Simulation summary

Po1 Zr1 (#194), under uniaxial strain of +1% in the [1-100] direction by LDA → theoretical band gap 0.0 eV
Pt2SnSi2 (P63/mmc) by MACE-MPA-0 (machine-learned potential) → incompressibility 146 GPa